[HSE06 (partly with r2SCAN force constants) + T-matrix and Boltzmann transport] diamond-cubic Ge (Fd-3m), interstitial C, charge +1, 1 unpaired electron, no free-carrier scattering (remark: the same calculation in r2SCAN missed its lab check on dopants that give free carriers; leaves out scattering by the defect's spin or reorientation; rough, as its electronic state depends on the k-points): kL (300 K, defect conc. 1e17 cm⁻³) = 66.4 W m⁻¹ K⁻¹, κL at 300 K with 1 × 10¹⁸ defects/cm³ = 65.4 W m⁻¹ K⁻¹, phononic thermal conductivity at 300 K with 1 × 10¹⁹ defects per cubic centimetre = 58.6 W m⁻¹ K⁻¹, lattice thermal conductivity (LTC) with 1 × 10^20 defects/cm^3 at T = 300 K = 37.7 W m⁻¹ K⁻¹, κ_lat(300 K) at a defect concentration of 1×10²¹ cm⁻³ = 15.0 W m⁻¹ K⁻¹